DFT results

compound & system & functional & remark & result \\
\hline
supported Rh_5 cluster on Ru(0001) with a quarter-monolayer (2×2) adlayer of hcp-site O & most favorable stacked or standing-up configuration & r2SCAN+rVV10 & the program warned about an electronic state; the slab's magnetism may be an artefact & shortest intracluster Rh–Rh distance 2.45 angstrom; min. distance to a surface oxygen atom 2.01 angstrom; cluster net charge from Bader analysis 0.38 e; Hirshfeld net spin population N↑ − N↓ of the cluster 3.3 μB; adhesion energy of the cluster to the support, without cluster relaxation energy (positive = attractive) 10.23 eV \\
Rh_3/SiO2(101) (α-cristobalite, 4.9 Si-CH3 nm⁻²) & lowest-energy structure lying parallel to the surface & r2SCAN+rVV10 & - & shortest intracluster Rh–Rh distance 2.39 angstrom; min. distance to a surface hydrogen atom 1.87 angstrom; cluster net charge from Bader analysis 0.06 e; Hirshfeld net spin population N↑ − N↓ of the cluster 2.8 μB; adhesion energy of the cluster to the support, without cluster relaxation energy (positive = attractive) 0.91 eV \\
3-atom rhodium cluster supported on the bare (10-10) surface of wurtzite ZnO & lowest-energy structure lying parallel to the surface & r2SCAN+rVV10 & - & shortest intracluster Rh–Rh distance 2.41 angstrom; min. distance to a surface oxygen atom 2.08 angstrom; cluster net charge from Bader analysis 0.30 e; Hirshfeld net spin population N↑ − N↓ of the cluster 4.9 μB; adhesion energy of the cluster to the support, without cluster relaxation energy (positive = attractive) 4.90 eV \\
cluster of 2 Rh atoms on freestanding single-layer MoS2 with one S vacancy per 16 top-layer S sites & most favorable stacked or standing-up configuration & r2SCAN+rVV10 & - & shortest intracluster Rh–Rh distance 2.34 angstrom; min. distance to a surface sulfur atom 2.25 angstrom; cluster net charge from Bader analysis 0.29 e; Hirshfeld net spin population N↑ − N↓ of the cluster 3.2 μB; adhesion energy of the cluster to the support, without cluster relaxation energy (positive = attractive) 2.55 eV \\
cluster of 5 Rh atoms on the clean β-Mo2N(001) surface & lowest-energy structure lying parallel to the surface & PBEsol & - & shortest intracluster Rh–Rh distance 2.72 angstrom; min. distance to a surface nitrogen atom 1.92 angstrom; cluster net charge from Bader analysis -2.25 e; Hirshfeld net spin population N↑ − N↓ of the cluster 0.0 μB; adhesion energy of the cluster to the support, without cluster relaxation energy (positive = attractive) 21.45 eV \\
a 5-atom Rh cluster on bare RuAl(110) & lowest flat-lying form & PBEsol & - & shortest intracluster Rh–Rh distance 2.54 angstrom; min. distance to a surface aluminum atom 2.40 angstrom; cluster net charge from Bader analysis -3.02 e; Hirshfeld net spin population N↑ − N↓ of the cluster 0.0 μB; adhesion energy of the cluster to the support, without cluster relaxation energy (positive = attractive) 18.88 eV \\
Rh_3 on clean InP(110) & putative global minimum, including any reaction with the surface & r2SCAN+rVV10 & an atom lies within the surface; it reacts with the surface, and a lower structure may well be missing & shortest intracluster Rh–Rh distance 2.76 angstrom; min. distance to a surface phosphorus atom 2.21 angstrom; cluster net charge from Bader analysis -0.81 e; Hirshfeld net spin population N↑ − N↓ of the cluster 0.5 μB; adhesion energy of the cluster to the support, without cluster relaxation energy (positive = attractive) 12.67 eV \\
rhodium cluster containing 5 atoms, supported on platinum(111) & lowest-energy structure lying parallel to the surface & r2SCAN+rVV10 & includes a change of the slab's own moment & shortest intracluster Rh–Rh distance 2.57 angstrom; min. distance to a surface platinum atom 2.58 angstrom; cluster net charge from Bader analysis 0.75 e; Hirshfeld net spin population N↑ − N↓ of the cluster 7.2 μB; adhesion energy of the cluster to the support, without cluster relaxation energy (positive = attractive) 13.34 eV \\
Rh_5 cluster on a 1T-PtSe2 monolayer & lowest-energy structure lying parallel to the surface & r2SCAN+rVV10 & the flat form isn't level & shortest intracluster Rh–Rh distance 2.64 angstrom; min. distance to a surface selenium atom 2.28 angstrom; cluster net charge from Bader analysis 0.23 e; Hirshfeld net spin population N↑ − N↓ of the cluster 0.5 μB; adhesion energy of the cluster to the support, without cluster relaxation energy (positive = attractive) 9.87 eV \\
rhodium cluster containing 6 atoms, supported on tantalum(110) & lowest-energy structure lying parallel to the surface & r2SCAN+rVV10 & - & shortest intracluster Rh–Rh distance 2.86 angstrom; min. distance to a surface tantalum atom 2.46 angstrom; cluster net charge from Bader analysis -5.06 e; Hirshfeld net spin population N↑ − N↓ of the cluster 0.0 μB; adhesion energy of the cluster to the support, without cluster relaxation energy (positive = attractive) 33.66 eV \\